Calculated properties

Crystal & Space group & Functional & Result \\
\hline
PbGeSn2S3Se & Pm & DFT (PBEsol) & mean distance from Pb to its 6 nearest neighbours 2.942 Å; mean distance from Ge to its 6 nearest neighbours 2.848 Å \\
lithium lead bromide (LiPbBr$_3$) & P2$_1$/m, no. 11 & r2SCAN meta-GGA & mean distance from Pb to its 6 nearest neighbours 3.050 Å \\